First-principles data

At the r2SCAN level, Na14Tl [P42/mnm] shows a net spin moment of 0.00 Bohr magnetons per atom.
At the r²SCAN+rVV10 level, MgInAsTe [Pca21] shows a net spin moment of 0.00 Bohr magnetons per atom.
At the r2SCAN level, NaVB2O6 [Cmc21] shows a net spin moment of 0.00 Bohr magnetons per atom.
According to r2SCAN, Ru2CoTi2Si [P-3m1, #164] has a net spin moment of 0.17 Bohr magnetons per atom.